DFT results

[LAK] Sc3TlO (Pm-3m): ΔH_f = -1.38 eV per atom
[SevenNet-0 (machine-learned potential)] TiMnO4 (P2_1/c), +2% biaxial strain parallel to (001), zero out-of-plane strain: strain energy = 9.071 meV atom⁻¹, average of the two in-plane principal stresses (tension taken as positive) = 6.629 GPa
[MACE-MPA-0 (machine-learned potential)] RuPtCuAl6 (P4mm): V/N = 17.0 Å³/atom
[HSEsol] SrMnAs (P4/nmm), pressure: 4.5 GPa (remark: doubtful: it relaxed to a cell whose proportions differ from the given one's by over 8%): calculated electronic band gap = 0.00 eV
[LDA] SO2 (Aea2), at 1.5 GPa: hole effective mass m_h* harmonically averaged over directions = 1.354 mₑ
[PBEsol] ordered Ga0.6Al0.4As (I-4m2), ε_biax = -1% in the (001) plane: strain energy = 1.723 meV atom⁻¹, average of the two in-plane principal stresses (tension taken as positive) = -1.155 GPa
[r²SCAN] NaAg2AlCl6 (R3), +2.4% biaxial strain parallel to (10-10), zero out-of-plane strain: calculated direct gap E_g,dir = 3.255 eV
[PBEsol] ScZr2Au3Al3 (Amm2), +2% biaxial strain parallel to (001), zero out-of-plane strain: DOS near E_F (about ±0.2 eV) = 0.445 states/eV per atom, strain energy = 13.12 meV atom⁻¹, average of the two in-plane principal stresses (tension taken as positive) = 5.519 GPa
[PBEsol+DMFT] FeB (P-6m2), uniaxial strain ∥ [1-100]: +0.75%: largest persistent d-electron local moment in the paramagnet = 0.174 Bohr magnetons, largest instantaneous d-shell magnetic moment = 1.641 Bohr magnetons, mass enhancement factor = 1.386
[SevenNet-0 (machine-learned potential)] HgZnSeTe (P3m1): ΔH_f = -0.36 eV per atom
[PBEsol] Cd2Pb3SnS6 (P3m1), at the lattice parameters of Mg2Pb3SnS6 (remark: doubtful: the gap is so narrow that the bands may be crossed or inverted): calculated direct gap E_g,dir = 0.347 eV
[mTASK] Sr3Sb2O8 (R-3m): electron effective mass m* = 0.52 mₑ
[PET-OMat-S (machine-learned potential)] NaAlSi (P4/nmm): min. optical phonon freq. at Γ (imag. as negative) = 116.2 1/cm
[vdW-DF2] C14H26PdO6 (P-1) (remark: doubtful): electron effective mass m* = 5.86 mₑ
[PBEsol] BaSr3Zr4O12 (P-42m), ε_biax = +0.5% in the (001) plane: electron effective mass m* = 0.67 mₑ
[PBEsol] Pb2CdBeTe4 (P3m1): calculated direct gap E_g,dir = 0.973 eV
[TM] SnSi6C2Ge5 (R3m) (remark: doubtful: it includes the strain energy of another functional's geometry): ΔH_f = 0.25 eV per atom
[rMS-RPBEl] Ga5N3PAs (R3m) (remark: doubtful: it includes the strain energy of another functional's geometry): ΔH_f = -0.07 eV per atom
[PET-OMat-S (machine-learned potential)] NiAuAgIn2 (P3m1), -3% strain along [11-20], no Poisson relaxation: strain energy = 6.274 meV atom⁻¹, axial stress under uniaxial loading (tensile positive) = -3.612 GPa
[MACE-MPA-0 (machine-learned potential)] LaYTi2O6 (P4/mmm): single-crystal elastic constant C44 = 57.20 GPa, Poisson's ratio (Hill) = 0.336, longitudinal wave velocity of the polycrystalline aggregate = 7.383 km s⁻¹, polycrystalline transverse sound velocity = 3.671 km s⁻¹, Debye temperature derived from elastic moduli = 534.1 K
[PBEsol] TiCr2RuC2 (P6_3/mmc): ρ = 7.484 g/cc, avg. NN distance r_NN = 2.079 angstrom, lattice parameter a = 2.831 angstrom, lattice parameter c = 17.71 angstrom, average of the 12 shortest interatomic distances from the Ru site = 2.728 angstrom
[AM05] ZnSe (Fm-3m): calculated electronic band gap = 0.00 eV [experiment: ZnSe (cubic, F-43m): band gap 2.8 eV]
[PBEsol] TiHf2NbO8 (Cm): ΔH_f = -3.24 eV per atom
[PBEsol+DMFT] MnFe5Ga4 (P4/mmm), strained +3.38% in shear between [100] and [001]: largest persistent d-electron local moment in the paramagnet = 2.207 Bohr magnetons, largest instantaneous d-shell magnetic moment = 2.760 Bohr magnetons